DFT results

| crystal | functional | remark | result |
|---|---|---|---|
| CdS0.75Te0.25/CdS0.5Se0.5 on InP(001) | HSE06 with spin–orbit coupling | - | conduction band discontinuity ΔE<sub>c</sub> (positive if higher in the second layer) -0.089 eV; valence band discontinuity ΔE<sub>v</sub> (positive if higher in the first layer) 0.391 eV; calculated E<sub>g</sub>(first layer) 1.353 eV; calculated E<sub>g</sub>(second layer) 1.655 eV |
| rhombohedral Zr<sub>3</sub>O(0001)/cubic HfO<sub>2</sub>(111) stack | r2SCAN+rVV10 with HSE06 band edges | this method failed a lab check: a barrier's change between two metals on one substrate | Schottky barrier Φ<sub>n</sub> 1.12 eV; Schottky barrier Φ<sub>p</sub> 4.31 eV |